compound, case, theory, remark, result
Pca2₁ HfO2 with Ba on 3.12% and Mo on 3.12% of the cation sites, "stress-free, one quasi-random Hf30BaMoO64 cell", HSE, not checked against measurements, theoretical energy band gap (counting any defect levels) 3.15 eV
"layered hexagonal GaN alloyed with Ca and Sn (25% and 25% of the cation sublattice, respectively), flat layers imposed", "stress-free, one quasi-random Ga24Ca12Sn12N48 cell", GGA-PBEsol, the same calculation in HSE06 missed its lab check, theoretical energy band gap (counting any defect levels) 0.02 eV
monoclinic (P21/c) HfO2 with Sr on 3.12% of the cation sites and Nb on 6.25% of the cation sites, "stress-free, one quasi-random Hf29Nb2SrO64 cell", HSE06 on r2SCAN+rVV10 geometries, not checked against measurements, theoretical energy band gap (counting any defect levels) 4.57 eV
tetragonal P42/nmc HfO2 with Pr substituting 12.5% of the cation sites and charge-compensating vacancies on 3.12% of the O sites, "stress-free, one quasi-random Hf28Pr4O62 cell", HSE06 on r2SCAN+rVV10 geometries, "not checked against measurements; the tetragonal cell is distorted, and is tetragonal only on average; 4f levels left out", theoretical energy band gap (counting any defect levels) 5.77 eV
rock-salt CaO with 4 Sr for Ca in 16 formula units, "one quasi-random cell, stress-free, space group Fmm2", HSE06 on r2SCAN+rVV10 geometries, not checked against measurements, theoretical energy band gap 5.10 eV
P21/c monoclinic phase of ZrO2 with Tm dopants at 6.25% of cation sites and charge-neutralizing O vacancies at 1.56% of sites, "stress-free, one quasi-random Zr30Tm2O63 cell", HSE, not checked against measurements; 4f levels left out, theoretical energy band gap (counting any defect levels) 5.07 eV
tetragonal ZrO2 (P42/nmc) with anion-sublattice substitution of 1.56% N and 1.56% Cl, "stress-free, Zr32O62NCl cell", r2SCAN+rVV10, not checked against measurements, theoretical energy band gap (counting any defect levels) 4.29 eV
Lu-substituted polar orthorhombic Hf0.5Zr0.5O2 with Lu on 6.25% of cation sites and 1.56% of the O sites vacant to compensate it, "clamped to the polar phase's (111) plane at 0% biaxial strain, in its own lowest orientation, one quasi-random Hf15Zr15Lu2O63 cell", r2SCAN+rVV10, not checked against measurements, theoretical energy band gap (counting any defect levels) 3.79 eV
antipolar orthorhombic (Pbca) HfO2 with Sc on 12.5% of the cation sites and compensating vacancies on 3.12% of the O sites, "clamped to the polar phase's (111) plane at -2% biaxial strain, in its own lowest orientation, one quasi-random Hf28Sc4O62 cell", HSE06 on r2SCAN+rVV10 geometries, not checked against measurements, theoretical energy band gap (counting any defect levels) 5.45 eV
bilayer of MoSiGeN4 (N-Si-N-Mo-N-Ge-N from the bottom) on MoSiGeN4 (N-Ge-N-Mo-N-Si-N from the bottom) in AbBcBbA BcCaCcB stacking, "sites lettered from the bottom, anions in capitals", HSE06 on r2SCAN+rVV10 geometries, not checked against measurements, theoretical energy band gap 1.72 eV
SnSe2 monolayer on a polar CuBiP2Se6 monolayer, "√3×√3 on 1×1 cells, rotated by 30°, the polar layer strained to fit, the polar layer's dipole away from SnSe2, which lies on its side without the Cu", HSE06 on r2SCAN+rVV10 geometries, not checked against measurements, theoretical energy band gap 1.35 eV
orthorhombic antipolar polymorph of Hf0.5Zr0.5O2 with Pbca symmetry, "clamped to the polar phase's (101) plane at +3% biaxial strain, in its own lowest orientation, one quasi-random Hf16Zr16O64 cell", HSE06 on r2SCAN+rVV10 geometries, not checked against measurements, theoretical energy band gap 5.47 eV
polar orthorhombic (Pca21) ZrO2 with uncompensated vacancies on 3.12% of the O sites, "(111) film at +2% biaxial strain, Zr32O62 cell, uniform polarization reversal with the polar and spacer layers swapping roles", HSE06 on r2SCAN+rVV10 geometries, -, theoretical energy band gap (at the transition state) 1.95 eV
cubic zinc-blende BeO with 4.17% of the cations substituted by Zn, "stress-free, one quasi-random Be46Zn2O48 cell", HSE06 on r2SCAN+rVV10 geometries, this method missed its lab check, theoretical energy band gap (counting any defect levels) 8.47 eV
"Al:ZrO2, monoclinic P21/c, with 12.5% of the cations replaced by Al in a cluster of neighbouring sites and compensating vacancies on 3.12% of the O sites", "stress-free, Zr28Al4O62 cell", r²SCAN, not checked against measurements, theoretical energy band gap (counting any defect levels) 4.05 eV
monoclinic (P21/c) Hf0.5Zr0.5O2 with Ga on 9.38% of the cation sites and V on 9.38% of the cation sites, "stress-free, one quasi-random Hf13Zr13Ga3V3O64 cell", HSE06 on r2SCAN+rVV10 geometries, not checked against measurements, theoretical energy band gap (counting any defect levels) 3.47 eV
"Zn0.67Mg0.33O:Li (rock salt, 4.17 cation% Li, 2.08% of O sites vacant for charge compensation)", "stress-free, one quasi-random Zn30Mg16Li2O47 cell", HSE06 on r2SCAN+rVV10 geometries, this method missed its lab check, theoretical energy band gap (counting any defect levels) 2.83 eV
centrosymmetric orthorhombic (Pbcn) HfO2 with Ce dopants on 6.25% of the metal sites, "clamped to the polar phase's (001) plane at +1% biaxial strain, in its own lowest orientation, one quasi-random Hf30Ce2O64 cell", HSE06 on r2SCAN+rVV10 geometries, not checked against measurements, theoretical energy band gap (counting any defect levels) 3.99 eV
Pca2₁ HfO2 with Ba on 3.12% and Ta on 6.25% of the cation sites, "stress-free, one quasi-random Hf29Ta2BaO64 cell, uniform polarization reversal with oxygen crossing the cation planes, through Pbcm", HSE06 on r2SCAN+rVV10 geometries, -, theoretical energy band gap (at the transition state) 5.06 eV
"layered hexagonal GaN alloyed with Zn and W (25% and 8.33% of the cation sublattice, respectively), flat layers imposed", "stress-free, one quasi-random Ga32Zn12W4N48 cell", GGA-PBEsol, "the same calculation in HSE06 missed its lab check; a structure has almost no gap, so the k-mesh may be too coarse", theoretical energy band gap (counting any defect levels) 0.07 eV
"layered hexagonal AlN alloyed with Mg and Si (16.7% and 16.7% of the cation sublattice, respectively), flat layers imposed", "clamped to the wurtzite phase's (0001) plane at +1% biaxial strain, one quasi-random Al32Mg8Si8N48 cell", HSE06 on r2SCAN+rVV10 geometries, this method missed its lab check, theoretical energy band gap (counting any defect levels) 4.28 eV
wurtzite AlN with Si on 6.25% of the cation sites and compensating vacancies on 2.08% of the cation sites, "(0001) film at +2% biaxial strain, one quasi-random Al44Si3N48 cell, uniform polarization reversal through the layered hexagonal structure", HSE06 on r2SCAN+rVV10 geometries, -, theoretical energy band gap (at the transition state) 4.59 eV
"gallium-doped o-Hf0.75Zr0.25O2 (Pbcn), dopant content 6.25% of cation sites, compensating oxygen-vacancy content 1.56% of oxygen sites", "stress-free, one quasi-random Hf23Zr7Ga2O63 cell", GGA-PBEsol, not checked against measurements, theoretical energy band gap (counting any defect levels) 3.78 eV
a bilayer of HfSSe (S-Hf-Se from the bottom) on HfS2 in AbC AbC stacking, "sites lettered from the bottom, anions in capitals, strained to a common lattice", HSE06 on r2SCAN+rVV10 geometries, not checked against measurements, theoretical energy band gap 1.35 eV
"wurtzite AlN co-doped with 12.5% Mg and 12.5% Hf on the cation sublattice, with the dopants restricted to every other basal plane", "stress-free, Al36Mg6Hf6N48 cell", HSE06 on r2SCAN+rVV10 geometries, this method missed its lab check, theoretical energy band gap (counting any defect levels) 3.68 eV
rock-salt CaO supercell with 8 of its 16 Ca atoms replaced by Be, "one quasi-random cell, stress-free, space group P1", GGA-PBEsol, not checked against measurements; the rock-salt cell is probably only metastable; the rock-salt cell is partly reconstructed, theoretical energy band gap 3.78 eV
rock-salt SrO supercell with 4 of its 16 Sr atoms replaced by Mg, "one quasi-random cell, stress-free, space group P1", DD-PBE0 on r2SCAN+rVV10 geometries, not checked against measurements, theoretical energy band gap 5.65 eV
P21/c HfO2 with 6.25% of the cations replaced by Al and 3.12% by W, "stress-free, one quasi-random Hf29Al2WO64 cell", HSE, not checked against measurements, theoretical energy band gap (counting any defect levels) 4.01 eV
polar orthorhombic (Pca21) ZrO2 with Be on 3.12% of the cation sites and compensating vacancies on 1.56% of the O sites, "(001) film at -2% biaxial strain, one quasi-random Zr31BeO63 cell, uniform polarization reversal with oxygen crossing the cation planes, through Pbcm", HSE06 on r2SCAN+rVV10 geometries, -, theoretical energy band gap (at the transition state) 4.73 eV
P21/c Hf0.5Zr0.5O2 with 9.38% of the cations replaced by Ga and 9.38% by P, "stress-free, one quasi-random Hf13Zr13Ga3P3O64 cell", HSE, not checked against measurements, theoretical energy band gap (counting any defect levels) 5.21 eV
bilayer of GaSe-type GaInS2 (S-Ga-In-S from the bottom) on ZrS2 in AbC BaaB stacking, "sites lettered from the bottom, anions in capitals, strained to a common lattice", rev-vdW-DF2, not checked against measurements, theoretical energy band gap 0.85 eV
"Cd-substituted ZnS in the layered hexagonal phase, kept flat, with Cd at 4.17% cation-site occupancy", "stress-free, one quasi-random Zn46Cd2S48 cell", HSE06 on r2SCAN+rVV10 geometries, this method missed its lab check, theoretical energy band gap (counting any defect levels) 2.56 eV